the gas-phase oxidative addition Ru(C2H5)Cp(CO) + CH3OH → RuH(C2H5)(CH3O)Cp(CO)
functional: r²SCAN-D4//ωB97X-D3(BJ)
remark: the same calculation in ωB97M-V missed its lab check on transition metals' reaction enthalpies; a species has a lower, rearranged form
ΔrH(298 K): 29.8 kJ mol⁻¹

gas-phase reaction WH2Cp2 → WH2Cp + Cp
functional: CCSD(T)//PBE0-D3(BJ)
remark: not checked against measurements; a ground state's spin is unsure
ΔrH(298 K): 551.2 kJ mol⁻¹

ligand-exchange pathway from RhCl(CO)2 + AlI3 to RhI(CO)2 + AlClI2 in the gas phase
functional: PW6B95-D3(BJ)//ωB97X-D3(BJ)
remark: not checked against measurements
ΔrH(298 K): -39.6 kJ mol⁻¹

the gas-phase oxidative addition IrCp + SiH2Cl2 → Ir(SiH2Cl)CpCl
functional: PBE0-D3(BJ)//ωB97X-D3(BJ)
remark: the same calculation in ωB97M-V missed its lab check on transition metals' reaction enthalpies; strong spin-orbit coupling is left out
ΔrH(298 K): -319.0 kJ mol⁻¹

the gas-phase reaction SiH3OH → SiHOH + H2
functional: RPBE//PBE0-D3(BJ)
remark: not checked against measurements
ΔrH(298 K): 162.6 kJ mol⁻¹

bimolecular gas-phase abstraction step SiH3 + MoCl4 → SiH3Cl + MoCl3
functional: PBE0-D3(BJ)//ωB97X-D3(BJ)
remark: the same calculation in ωB97M-V missed its lab check on transition metals' reaction enthalpies
ΔrH(298 K): -112.5 kJ mol⁻¹

gas-phase reaction AlH2(CH3CH(CH3)O) → AlH(CH3CH(CH3)O) + H
functional: r²SCAN+rVV10//PBE0-D3(BJ)
remark: not checked against measurements
ΔrH(298 K): 335.6 kJ mol⁻¹

gas-phase reaction RuH2(CO)4 + NH3 → RuH(NH2)(CO)4 + H2
functional: ωB97M-V//PBE0-D3(BJ)
remark: not checked against measurements
ΔH_rxn at 298 K: 100.2 kJ mol⁻¹
reaction free energy at 298 K and 1 bar: 106 kJ mol⁻¹
reaction free energy at 500 K and 1 bar: 109 kJ mol⁻¹
reaction free energy at 700 K and 1 bar: 111 kJ mol⁻¹

gas-phase reaction CH3C(CH3)C(CH3)CH3 → CH3C(CH3)CCH3 + CH3
functional: rev-vdW-DF2//PBE0-D3(BJ)
remark: not checked against measurements
ΔrH(298 K): 392.6 kJ mol⁻¹

the gas-phase ligand exchange GeCl4 + SiH(CH3)3 → GeHCl3 + SiCl(CH3)3
functional: CCSD(T)//ωB97X-D3(BJ)
remark: not checked against measurements
ΔrH(298 K): -54.4 kJ mol⁻¹

gas-phase reaction Al(OiPr)3 + NH3 → Al(NH2)(OiPr)2 + iPrOH
functional: CCSD(T)//PBE0-D3(BJ)
remark: not checked against measurements
ΔH_rxn at 298 K: 48.5 kJ mol⁻¹

RuO4 + BH3 → RuH(O)3(BH2O) (addition, gas phase)
functional: PBE0-D3(BJ)//ωB97X-D3(BJ)
remark: not checked against measurements; a species has a lower, rearranged form
ΔrH(298 K): -83.0 kJ mol⁻¹

gas-phase reaction Pt(CH3)2(cod) → Pt(cod) + C2H6, cod: 1,5-cyclooctadiene
functional: r²SCAN+rVV10//PBE0-D3(BJ)
remark: not checked against measurements
ΔrH(298 K): 202.3 kJ mol⁻¹